Calculated properties

Crystal, Symmetry, Functional, Theoretical band gap [eV]
rhombohedral Ge3Sn3N8, No. 166, HSE06@PBE, 1.60